Computed values

DFT (PBEsol) gives Cs2ZrCl4Br2 (space group C2/m) (remark: without LO-TO splitting) a highest Γ-point phonon frequency of 298 cm-1.